According to GGA-PBEsol, cubic NaH in Fm-3m has an enthalpy of formation of -0.2 eV/atom. Experimentally, it has a formation enthalpy of -56.28 kJ/mol (298 K).